First-principles data

chalcopyrite CuAlSe2 by AM05 => E_form -0.58 eV atom⁻¹